* Hg2Al (P63mc): DFT-r2SCAN atomic volume 22.8 Å3/atom
* Sc-Mn-In compound Sc$_{3}$MnIn$_{2}$ (P4/mmm): DFT-r2SCAN (remark: doubtful) elastic stiffness c44 62.72 GPa, Poisson's ratio ν$_{H}$ in the Hill approximation 0.345, longitudinal wave velocity of the polycrystalline aggregate 4.319 km s⁻¹, S-wave velocity of the polycrystalline material 2.103 km s⁻¹, Debye characteristic temperature from elastic data 253.7 K
* barium silver gold oxide Ba$_{2}$AgAuO$_{4}$ (C2/m), [100]–[001] shear strain: +3.38%: DFT-HSE06 (remark: without LO-TO splitting) highest phonon wavenumber at q = 0 (without LO–TO splitting) 574 cm⁻¹
* HfMgO$_{5}$Si (C2/c): DFT-r2SCAN (remark: without LO-TO splitting) highest phonon wavenumber at q = 0 (without LO–TO splitting) 1000 cm⁻¹
* C$_{4}$Si$_{2}$TiW (P3m1): DFT-HSE06 calculated energy gap 0.00 eV
* scandium indium nitride ScInN$_{2}$ (Pmmn): PET-OMat-S (machine-learned potential) E$_{form}$ -0.82 eV/atom
* AsB$_{2}$P (P-4m2), at 8 GPa: DFT-PBEsol (remark: without LO-TO splitting) highest phonon wavenumber at q = 0 (without LO–TO splitting) 794 cm⁻¹
* LiThNSe (R-3m), +6.75% shear strain between [11-20] and [1-100]: MACE-MPA-0+D3(BJ) (machine-learned potential) lowest Γ-point phonon frequency excluding acoustic modes (imaginary reported as negative) 80.95 cm⁻¹
* Ag3ZrF7 (Cm): DFT-PBEsol atomic volume 14.6 Å3/atom
* ZrCuSiAs-type AsLaOZn: optB88-vdW+U lowest Γ-point phonon frequency excluding acoustic modes (imaginary reported as negative) 70.68 cm⁻¹
* lithium rhodium fluoride LiRhF$_{4}$ (Cmmm), +2.4% uniaxial strain parallel to [010]: DFT-r2SCAN (remark: without LO-TO splitting) highest phonon wavenumber at q = 0 (without LO–TO splitting) 572 cm⁻¹
* platinum cobalt silicide PtCo$_{3}$Si$_{4}$ (R3): DFT-r2SCAN (remark: without LO-TO splitting) highest phonon wavenumber at q = 0 (without LO–TO splitting) 407 cm⁻¹
* Cd3ZnTe4 (Amm2), -3% uniaxial strain along [100]: PET-OMat-S+D3(BJ) (machine-learned potential) lowest Γ-point phonon frequency excluding acoustic modes (imaginary reported as negative) 18.18 cm⁻¹
* IrPtSi2 (Pmn21): AM05 (remark: doubtful: it includes the strain energy of another functional's geometry) E$_{form}$ -0.81 eV/atom
* LaCuGa (Imm2): HISS calculated energy gap 0.00 eV
* hafnium tantalum titanium nitride HfTa$_{2}$Ti$_{3}$N$_{6}$ (P-6m2): optB86b-vdW atomic volume 10.2 Å3/atom